Simulation summary

Ca2Zn4S2TeSe3 (C2) by SevenNet-l3i5+D3(BJ) (machine-learned potential) => volume 25.9 Å^3/atom
SnO (Pmn2_1, orthorhombic), -1% biaxial strain in the (001) plane by LDA (remark: doubtful: it relaxed to a cell whose proportions differ from the given one's by over 8%) => lowest zone-centre optic mode frequency (negative when imaginary) 99.97 cm⁻¹
MgZrO3 (Imma, orthorhombic) by HISS => calculated Eg 5.68 eV
IrSnSe4 (C2/m, monoclinic), -0.8% biaxial strain in the (100) plane by HSE06+D3(BJ) => calculated Eg 0.00 eV
RuPd (P4/nmm, tetragonal) by revTPSS => density of electronic states g(E) within roughly 0.2 eV on either side of the Fermi level 1.026 states/eV per atom, mean Fermi velocity ⟨vF⟩ 4.617 10⁵ m/s
10H-SiC (P3m1, trigonal), -0.5% biaxial strain in the (10-10) plane by GGA-PBEsol => calculated minimum direct band gap 2.995 eV; vs experimental value: unstrained SiC (3C, F-43m): smallest direct gap 6.0 eV (298 K)
RbBaHgBi (F-43m, cubic) by HSE => calculated minimum direct band gap 1.403 eV
AuBi (Cmcm, orthorhombic) by PET-OMAD-S (machine-learned potential) => lowest zone-centre optic mode frequency (negative when imaginary) 46.58 cm⁻¹
Cd6MgTe7 (R3m, rhombohedral) by r²SCAN (remark: without LO-TO splitting) => maximum zone-center phonon frequency (no LO-TO splitting) 266 cm⁻¹
MoIr7 (Fm-3m, cubic) by BEEF-vdW => density of electronic states g(E) within roughly 0.2 eV on either side of the Fermi level 0.886 states/eV per atom, VRH shear modulus G 208.8 GPa, aggregate Young's modulus Y (VRH) 515.3 GPa, C11 545.5 GPa, C12 211.8 GPa, C44 242.5 GPa
NbMo4 (Fmmm, orthorhombic) by r2SCAN+SOC => volume 16.1 Å^3/atom
VMo3Cu4Al4 (I4mm) by r²SCAN => lowest zone-centre optic mode frequency (negative when imaginary) 18.33 cm⁻¹